Crystal; System; Theory; Remark; Isotropic ²⁵Mg hyperfine coupling a [MHz]; Axial ²⁵Mg hyperfine coupling b (A∥ = a + 2b) [MHz]
rock salt MgO; cobalt at the magnesium position, charge 0, spin 3/2, about D2h symmetry, nucleus: Mg with 6 O at 2.09 to 2.10 Å, 4.21 Å from the atom with the most spin, mean of 6 alike; DD-PBE0 on HSE06 geometries; the isotropic part lacks core polarization; -0.49; -0.10
β-Ga2O3; complex of aluminum at the gallium position and magnesium at the gallium position, charge +1, spin 1, on the Ga site with 6 O at a mean 2.00 Å and the Ga site with 6 O at a mean 2.00 Å, about C1 symmetry, nucleus: Mg with 6 O at 1.96 to 2.16 Å, part of the defect, 2.14 Å from the atom with the most spin; PBEsol on HSE06 geometries; the isotropic part lacks core polarization; 1.61; 0.05